r2SCAN+rVV10 run on W(110) surface with a 1/2 ML (2×1) oxygen overlayer in threefold sites, surface W atom (bonded to O and 10 W, and to O of the adsorbate; 1.1 Å below the adsorbate-free surface's top heavy atom; one of 4 alike) beside reacted RuO4 (split into O2Ru (on W) and 2 × O (on W)), at a coverage of 0.88/nm² (remark: other products may be lower) finished: interatomic distance between bonded W and O atoms = 2.11 Å, shortest W–W bond = 2.66 Å, largest bond length d(W–W) = 3.33 Å, W(surface)-O(adsorbate) bond distance = 2.04 Å